We ran hybrid DFT (HSE06) on carbon tetrachloride in P-43m and found that its computed minimum direct band gap is 5.32 eV. We ran hybrid DFT (HSE06) on WTeO6 in R-3 and found that its computed minimum direct band gap is 3.85 eV. We ran hybrid DFT (HSE06) on Rb2TiSe3 (rubidium titanium selenide) in Cmcm and found that its computed minimum direct band gap is 1.67 eV. When Ba2CuAsF2 in P63/mmc is calculated with hybrid DFT (HSE06), the computed minimum direct band gap is 1.58 eV.